Simulation summary

[r²SCAN shifted to the HSE06 gap] InNi2SeS2 (Cc): calculated absorption edge offset above E_g = 0.13 eV, photon energy at which the direct absorption coefficient reaches 10 μm⁻¹ = 1.61 eV, α at 589 nm (direct transitions only) = 63 per μm, photovoltaic efficiency limit of a 0.5 μm film from direct optical transitions = 28.6 %